SnSi3 (P3m1), -2.4% biaxial strain in the (0001) plane | GFN1-xTB (tight binding) | energy relative to the unstrained structure 12.64 meV/atom | ⟨σ_∥⟩ (tension positive) -3.384 GPa
CdO (Fm-3m) | LDA (remark: doubtful) | density of states within about 0.4 eV of the Fermi energy 0.042 states/eV per atom
MgZnTe2 (R3m) | GGA-PBEsol | compression modulus 42 GPa
cubic BP, at 5 GPa | GW (G0W0@PBE) | calculated band-gap energy 1.88 eV; vs lab value: BP (F-43m) at ambient pressure: band gap = 2.0 eV (298 K)
hexagonal close-packed Zn, +3% biaxial strain in the (11-20) plane | GGA-PBEsol (remark: doubtful) | energy relative to the unstrained structure 14.02 meV/atom
YGaN2 (P-4m2) | GGA-PBEsol | lowest optical-branch frequency at the BZ center (negative for an imaginary mode) 161.9 cm-1 | average ε_∞ 7.191 | average lattice thermal conductivity at 300 K 21.09 W/(m K) | κ_lat ⊥ c at 300 K 25.66 W/(m K) | κ_L along the c axis at 300 K 11.96 W/(m K) | direction-averaged lattice contribution to the thermal conductivity at 300 K with every element isotopically pure 21.30 W/(m K)
Heusler TiPd2Al (Fm-3m) | r²SCAN (remark: doubtful: it includes the strain energy of another functional's geometry) | formation energy from the elements -0.78 eV/atom
InAl2PAs2 (P3m1) | SCAN (remark: doubtful: it includes the strain energy of another functional's geometry) | formation energy from the elements -0.52 eV/atom
HfNiGe (F-43m) | GGA-PBE | calculated band-gap energy 0.56 eV
α-Ti (P63/mmc) | GGA-PBEsol | Debye temperature from elastic wave velocities 400.9 K; vs lab value: Debye temperature = 430 K (hcp)
rhombohedral NaN3 | GW (G0W0@PBE) | calculated band-gap energy 7.52 eV
CuAu-ordered GaAlAs2 (P-4m2), +1.2% biaxial strain in the (110) plane | RPBE | cell volume per atom 24.9 Å³/atom
In4P3N (P-43m) | GGA-PBEsol | longitudinal sound velocity v_l (polycrystalline) 4.820 km/s | transverse acoustic velocity v_T in polycrystalline form 2.502 km/s | Debye temperature from elastic wave velocities 294.9 K
HfTi3B8 (P6/mmm) | MS2 | density of states within about 0.4 eV of the Fermi energy 0.128 states/eV per atom
Ni3AgIn2 (P-6m2) | r²SCAN | density of states within about 0.2 eV of the Fermi energy 0.550 states/eV per atom | directionally averaged bare plasma frequency 4.137 eV | intraband plasma energy for polarisation parallel to the basal plane 3.774 eV | intraband plasma frequency ω_p (E ∥ c) 4.782 eV | orientationally averaged ρλ figure of merit 13.72 10⁻¹⁶ Ω m² | basal-plane ρλ 15.16 10⁻¹⁶ Ω m²
TaTiNbN3 (I4mm), on the lattice of HfTiNbN3 | r²SCAN | nearest-neighbor distance averaged over all atoms 2.174 angstrom | Ta-site bond length averaged over the 6 nearest neighbours 2.208 angstrom